crystal & system & method & frequency ν of the softest of the three localized H modes with the host held fixed [cm⁻¹] & intermediate frequency among the three frozen-host vibrational modes of the hydrogen atom [cm⁻¹] & frequency ν of the stiffest of the three localized H modes with the host held fixed [cm⁻¹] \\
\hline
atomic hydrogen on Ru(10$\bar{1}$0) & H coverage 14.4 atoms/nm² (10 per cell), most weakly bound adatom at its most stable site, the rest staying adsorbed & rev-vdW-DF2 & 668 & 795 & 1196 \\
hydrogen interstitial in the subsurface region of Rh(100) & most favorable subsurface site in the top 2.15 Å for the most weakly adsorbed atom at a coverage of 10.4 H atoms per nm² (6 per supercell), the rest left on the surface & rev-vdW-DF2 & 568 & 624 & 627 \\